DFT results

V_O with added S near the a-HfO2/a-InGaZn4O7 interface, 0.6 Å into the a-InGaZn4O7 from interface 1 / HSE06 hybrid DFT (remark: one site in one model; the glass itself may hold the carrier; the passivant doesn't stay bonded at the defect; includes a wider rearrangement of the stack; an unsure charge correction; this method missed its lab check) / ε(+6/+4) − E_VBM, a-InGaZn4O7: 1.82 eV
N_O near the a-Al2O3/a-InGaZn4O7 interface, 0.3 Å into the a-Al2O3 from interface 1 / HISS (remark: one site in one model; includes a wider rearrangement of the stack; an unsure charge correction; the same calculation in HSE06 missed its lab check) / ε(+5/+4) − E_VBM, a-InGaZn4O7: 1.17 eV